## Sc2Pd3Ag (P4mm)
MACE-MPA-0 (machine-learned potential) results
cell volume per atom: 17.8 Å^3/atom

## YFeGa5 (P4/mmm)
PET-OMat-S (machine-learned potential) results
cell volume per atom: 17.6 Å^3/atom

## In$_{3}$La$_{2}$Zn$_{5}$ (P$\bar{4}$m2, No. 115)
DFT (r2SCAN) results
cell volume per atom: 22.1 Å^3/atom

## Na2LuScTe4 (P2/m)
hybrid DFT (HSE06) results
cell volume per atom: 30.0 Å^3/atom